First-principles data

Q: What does HSE06-D3(BJ)//r2SCAN+rVV10 give for the reaction PH3(g) → PH2* + H* (dissociative adsorption) at two neighbouring atoms of a step's edge (bare Si and bare Si) on 4H-SiC(000-1) with bilayer-height steps and H termination away from the reaction site (2.62 nm² simulation cell) (remark: r2SCAN+rVV10 missed its lab check on barriers; a barrierless path may exist; a spin crossing wasn't calculated)?
A: The forward reaction barrier from the adsorbed state is 0.22 eV and the energy barrier of the reverse step is 2.76 eV.